Formula	Symmetry	Case	Theory	Calculated E_g [eV]	measured
Ti2TaAl3	Pmmm	-	HSE12s	0.00	-
NbTiZn2	No. 123	uniaxially strained by +2% along [100]	WC	0.00	-
Al2BGaP4	No. 156	-	HISS+SOC	1.93	-
CdHgZnSe3	Cc	-	mBJ	1.37	-
Ca6Se8Zr	No. 225	+1.2% isotropic strain within the (111) plane	DFT (LDA)	1.54	-
Au2Ta	No. 139	-	HISS	0.00	-
BeSe (beryllium selenide)	No. 129	-	r²SCANh	3.71	BeSe (adamantine, F-43m): band gap 4.3 eV (300 K)
GaN (gallium(III) nitride)	No. 160	at 2.5 GPa	CAM-B3LYP	6.25	GaN (2H, P63mc) at ambient pressure: band gap 3.39 eV (300 K)